Simulation summary

At the HSE06 level, hexagonal NbVCo6 (#187) (remark: doubtful: it includes the strain energy of another functional's geometry) shows an E_f of 0.4 eV atom⁻¹. According to SCAN, cubic Be3HgS4 (#215) has an E_f of -0.9 eV atom⁻¹. According to TM, tetragonal LaRhSiP (#129) has an E_f of -1.2 eV atom⁻¹. According to r²SCAN, monoclinic Mg2PbZnTe4 (#6) has an E_f of -0.7 eV atom⁻¹. At the GGA-PBEsol level, orthorhombic ordered Mg0.5Zn0.5S0.75Se0.25 (#35) shows an E_f of -1.0 eV atom⁻¹. At the WC level, orthorhombic MgCd2Te3 (#21) (C222-type order, 13% pairs of dissimilar atoms) (remark: doubtful: it includes the strain energy of another functional's geometry) shows an E_f of -0.5 eV atom⁻¹. At the r2SCAN+D3(BJ) level, triclinic C6H12N2S4 (#2) shows an E_f of -0.1 eV atom⁻¹. According to vdW-DF-C09, AgCu7 (P2/m) (remark: doubtful: it includes the strain energy of another functional's geometry) has an E_f of 0.1 eV atom⁻¹. At the LDA level, tetragonal Zr2VMnGe2 (#115) shows an E_f of -0.7 eV atom⁻¹. According to PET-OMat-S (machine-learned potential), orthorhombic Y2Pt10Zn3Ga (#38) has an E_f of -0.8 eV atom⁻¹. According to GGA-PBEsol, trigonal RuCoNiAl3 (#164) (P-3m1-type order, 100% pairs of dissimilar atoms) has an E_f of -0.7 eV atom⁻¹. At the GAM level, monoclinic CsBe2I5 (#5) shows an E_f of -0.7 eV atom⁻¹. At the HSE06 level, orthorhombic ordered Be2Hf0.25Ti0.75 (#69) (remark: doubtful: it includes the strain energy of another functional's geometry) shows an E_f of -0.2 eV atom⁻¹. According to SevenNet-0 (machine-learned potential), rhombohedral SrRhCl6 (#166) has an E_f of -1.3 eV atom⁻¹. According to MACE-MPA-0 (machine-learned potential), tetragonal Sc4FeZn (#123) has an E_f of -0.1 eV atom⁻¹. According to GGA-PBEsol, monoclinic NaBiTi2O6 (sodium bismuth titanate) (#12) has an E_f of -2.4 eV atom⁻¹. At the HSE06 level, tetragonal La3Au2 (#139) shows an E_f of -0.6 eV atom⁻¹. At the PET-MAD-S 1.6 (machine-learned potential) level, rhombohedral LaTaP2 (#166) shows an E_f of -1.2 eV atom⁻¹. At the r²SCAN level, monoclinic Rb2BaSn2Se4 (#12) shows an E_f of -1.2 eV atom⁻¹. According to optB88-vdW, triclinic Mg3Y2CuAu (#1) (remark: doubtful: it includes the strain energy of another functional's geometry) has an E_f of -0.3 eV atom⁻¹. At the MACE-MPA-0 (machine-learned potential) level, orthorhombic Au6Cu5 (#71) shows an E_f of 0.0 eV atom⁻¹. According to MACE-MPA-0 (machine-learned potential), Au3Cu (Pmmn) has an E_f of 0.0 eV atom⁻¹. Measurements on Au3Cu (phase not stated) find a formation enthalpy of -16.1 kJ/mol (298 K). According to PET-OMat-S (machine-learned potential), trigonal BaMgAu2As2 (#164) has an E_f of -0.6 eV atom⁻¹. According to HSE06, CaLa2TiP4 (P2/m) (remark: doubtful: it includes the strain energy of another functional's geometry) has an E_f of -1.3 eV atom⁻¹. At the GGA-PBEsol level, rhombohedral Ni2ZrSnO6 (#146) (FM state) shows an E_f of -1.8 eV atom⁻¹. According to MACE-MPA-0 (machine-learned potential), orthorhombic ZrTaMo6 (#38) has an E_f of 0.0 eV atom⁻¹. According to MS1, triclinic CrGe2F6 (#2) (remark: doubtful: it includes the strain energy of another functional's geometry) has an E_f of -2.1 eV atom⁻¹. According to LDA, α-boron suboxide (remark: doubtful: it includes the strain energy of another functional's geometry) has an E_f of -0.8 eV atom⁻¹. According to GGA-PBEsol, tetragonal Pt5NiZn4 (#123) has an E_f of -0.4 eV atom⁻¹. At the HSE06 level, BaZnPb6 (P4/mmm) shows an E_f of -0.2 eV atom⁻¹. At the GGA-PBEsol level, tetragonal ordered Sr0.5Ca0.5NbO3 (#123) shows an E_f of -2.9 eV atom⁻¹. According to HSE06, tetragonal Cr2NiAu (#123) (remark: doubtful: it includes the strain energy of another functional's geometry) has an E_f of 0.1 eV atom⁻¹.